DFT results

Within DFT (LDA), ε-GaTe is found to have a formation energy per atom of -0.31 eV/atom. Experimentally, GaTe (C2/m) has a formation enthalpy of -78.8 kJ/mol (298 K, calorimetry).